{"formula": "Ba₃Zn₅In₂O₁₁", "sg": "#216", "xc": "DFT (r2SCAN)", "modulus of rigidity (G) [GPa]": 47, "Young's modulus E [GPa]": 124}
{"formula": "Rb₄SCl₂", "sg": "#141", "xc": "r²SCAN+rVV10", "magnetic moment [μ_B/atom]": 0.0}
{"formula": "SnWO4", "sg": "Pnna", "case": "(010) surface", "xc": "DFT (r2SCAN)", "remark": "may be polar", "surface energy γ [J/m2]": 1.8}
{"formula": "Ca₂Mn₃O₈ (31-1)", "sg": "#12", "xc": "r²SCAN+U", "surface energy γ [J/m2]": 1.0}
{"formula": "Sr₂InTaO₆", "sg": "#14", "xc": "hybrid DFT (HSE06)", "n-type Fermi surface complexity factor N_v*K* from HSE06": 1.3, "HSE06 conduction-band effective mass in the light-mass direction [m_e]": 0.72, "largest principal electron effective mass (HSE06) [m_e]": 0.91, "HSE06 minimum direct CB1–CB2 splitting near the CBM [eV]": 0.04, "assured N_v*K* for electrons (HSE06)": 0.9, "assured HSE06 electron DOS effective mass [m_e]": 0.75}
{"formula": "calcium ferrite-type SrIn₂O₄", "case": "copper on the indium site", "xc": "the study of a defect (r²SCAN, against HSE06's band edges)", "defect formation energy (DFE) with E_F at the center of the band gap, under defect-favoring growth conditions [eV]": 1.14}
{"formula": "Sc₇SbSe₅", "sg": "#63", "xc": "r²SCAN+rVV10", "ΔE_f [eV atom⁻¹]": -1.6}
{"formula": "high-temperature clinoenstatite (MgSiO3)", "sg": "C2/c", "xc": "hybrid DFT (HSE06)", "magnetic moment [μ_B/atom]": 0.0}
{"formula": "Y₄P₃S (001)", "sg": "#139", "xc": "PET-MAD, on structures that it relaxed and DFT didn't", "remark": "on the YP side of (001), N next to Y, H to P and Y", "activation energy for dissociative chemisorption of NH₃(g) (ML potential energies and geometries) [eV]": 0.52, "dissociation barrier of adsorbed NH₃ (MLIP, on MLIP-relaxed structures) [eV]": 1.41, "energy of the NH₃ dissociation transition state, optimised and evaluated with a machine-learned interatomic potential [eV]": 0.517, "MLIP energy of adjacent coadsorbed NH₃ fragments (MLIP-relaxed structures) [eV]": 0.49}
{"formula": "CeRhZn2", "sg": "Cmcm", "xc": "DFT (r2SCAN)", "calculated band gap [eV]": 0.0}
{"formula": "MgS₂O₇", "sg": "#2", "xc": "DFT (r2SCAN)", "ΔE_f [eV atom⁻¹]": -1.8}
{"formula": "ordered Mg₀.₁₂₅Zn₀.₈₇₅Se", "sg": "#216", "case": "antimony on the magnesium site", "xc": "the study of a defect in HSE06 (with r²SCAN's lattice and size correction)", "donor level below the CBM (HSE06) [eV]": 0.45, "deepest defect energy level above the VBM or below the CBM, whichever is closer (DFT-HSE06) [eV]": 0.57}
{"formula": "Mg₂Rh₃Sn", "sg": "#65", "xc": "DFT (r2SCAN)", "K_0 [GPa]": 148}
{"formula": "PbSc₃N₂", "sg": "#194", "xc": "DFT (r2SCAN)", "magnetic moment [μ_B/atom]": 0.0}
{"formula": "PrCuGe", "sg": "P-6m2", "case": "(10-11) surface", "xc": "RPBE", "adsorption energy of atomic hydrogen at the GGA-RPBE level [eV]": -0.74, "adsorption energy of atomic sulfur at the GGA-RPBE level [eV]": -2.19, "RPBE adsorption energy of H relative to that of S [eV]": 1.45}
{"formula": "NiRh₃Al₄", "sg": "#123", "xc": "DFT (r2SCAN)", "ρ [g/cc]": 7.67, "ΔE vs. competing phases [meV/atom]": 13, "cohesive energy per atom [eV atom⁻¹]": 5.45, "density of states at the Fermi energy [per eV per atom]": 0.38}